Simulation summary

## monoclinic BaCaCu8P4 (C2/m, no. 12)
r2SCAN meta-GGA results
average distance between Ba and its 20 nearest neighbours: 3.496 Å
average distance between Ca and its 20 nearest neighbours: 3.481 Å